DFT results

crystal  space group  case  functional  result
Zn3RuFe2  P4/mmm, #123  -  PBEsol+DMFT  largest long-lived d-shell local moment in the paramagnetic state 2.027 μ_B; largest instantaneous d-electron local moment 2.379 μ_B
Nb3Rh  Fm-3m  -  r2SCAN  DOS within ~0.2 eV of EF 0.632 states/eV per atom; G_VRH 84.19 GPa; aggregate Young's modulus Y (VRH) 222.6 GPa; ΔE (vs. Pm-3n phase) 79.91 meV per atom; νH 0.322; isotropic aggregate VP 5.816 km/s
MgPb4S5  R-3m, #166  pressurized to 2 GPa  LAK  computed smallest valence-to-conduction band gap at the same k-point 1.263 eV
RuVF6  R-3, #148  -  AM05  DOS within ~0.2 eV of EF 0.647 states/eV per atom; degree of spin polarisation around EF 99.95 %; largest local magnetic moment (spin contribution) 1.675 μ_B
TiVC  R-3m  -  PBEsol  cell volume per atom 11.7 Å³/atom
BiAg5Ba2Se5S  Cm, #8  -  PBEsol  cell volume per atom 24.6 Å³/atom
Ba2AlTaO6  Fm-3m  at 5 GPa  vdW-DF-cx  cell volume per atom 12.3 Å³/atom
PtPdRhZr  Pmmm, #47  -  r2SCAN  DOS within ~0.2 eV of EF 0.742 states/eV per atom; average Fermi velocity 3.447 10⁵ m/s